First-principles data

DFT (r2SCAN) predicts that K2CdCl4 (C2/m) has a formation energy from the elements of -1.9 eV atom⁻¹.